Mg2Hg4Se3Te3 in P1, neutral Mg vacancy (next to 3 Se and 1 Te), 36-atom cell, from the pure elements by r²SCAN -> formation energy 4.1 eV
KMgAuSe2 in No. 13, neutral Mg_i defect, 30-atom simulation cell by HSE -> theoretical widest gap near the Fermi level 2.231 eV, theoretical gap between filled and empty levels 2.231 eV
NbSeSI2 in No. 2 by r²SCAN+rVV10 -> electron effective mass 1.18 electron masses
IrPd2Te6 in P-31m, (10-10) surface, 18.5 Å film by LDA -> work function 5.0 eV
YPd2Ga, (100) film, ~7 Å thick, outermost Ga replaced by In by GGA-PBEsol -> mean distance to the nearest neighbour 2.614 Å, height between the outermost atoms 6.204 Å, distance from a replaced site to the nearest atom of the rest of the film 2.728 Å
Mg2Pb5S4Se3 in No. 8, Bi_Se defect (site 2 of 3), 1 out of 9 by LDA -> theoretical widest gap near the Fermi level 0.374 eV, theoretical gap between filled and empty levels 0.000 eV
Bi2O2S in Pnnm by HISS -> theoretical smallest direct gap 2.502 eV
Cs2PdTeO6 in No. 164, (11-20) surface plane, 9.6 Å thick film by vdW-DF2 -> electron affinity 4.6 eV
SrCuSF in No. 129, (100) surface plane, 9.7 Å thick film by r²SCAN -> electron affinity 1.8 eV
Ge3Si4 in R-3m by r²SCAN -> lattice constant a 3.914 Å, lattice constant c 67.05 Å
FeGaGe in No. 70, (010) surface plane, 8.5 Å thick film by HSE -> density of states within about 0.2 eV of the Fermi level 0.317 states/eV per atom, spin polarisation near the Fermi level -11.61 %, largest spin moment on one atom 2.840 μB
Zn4SbP3I4 in No. 8 by LDA -> formation energy -0.5 eV per atom